formula	space group	method	remark	result
Fe2GaO6	P321, #150	r²SCAN	-	net moment 0.00 μB per atom
Sr2La2O5	Cmcm, #63	r²SCAN	without LO-TO splitting	top optical phonon 513 cm⁻¹
Ag2HgGeTeSe3(010) surface	P1, #1	r²SCAN	perhaps lowered by a distortion	surface energy 0.24 J/m²
Sc2Tc	I4/mmm, #139	GGA-PBEsol	-	density 5.36 g/cm³; energy above competing phases 12 meV/atom; states at Fermi level 1.05 per eV per atom
UFeRh2	Fm-3m	r²SCAN	-	energy of formation -0.29 eV per atom
ScBO3(010) surface	C2/c, #15	r²SCAN	-	surface energy 0.85 J/m²
Ag2Cd(CO3)2	R-3	HSE	-	calculated least direct gap 3.61 eV; calculated band gap with spin-orbit coupling 3.01 eV; density 5.40 g/cm³; energy above competing phases 26 meV/atom
TiTaB3	Cmcm	r²SCAN	-	net moment 0.00 μB per atom